DFT results

r2SCAN+rVV10 run on NbMoS3Se (space group P3m1) (remark: doubtful: it includes the strain energy of another functional's geometry) finished: formation energy from the elements = -1.0 eV/atom
DFT-PBEsol run on Cs2ZnSnI6 (space group P4/m) finished: formation energy from the elements = -1.1 eV/atom
DFT-PBE run on Pb4SSeTe2 (space group P2/m) finished: formation energy from the elements = -0.5 eV/atom
DFT-r2SCAN run on HfTaSi2O8 (space group C2/m) (remark: doubtful: it includes the strain energy of another functional's geometry) finished: formation energy from the elements = -3.0 eV/atom